Formula  Space group  Functional  Bulk modulus [GPa]
rhombohedral ZnIr2NiSc4  No. 166  r2SCAN meta-GGA  137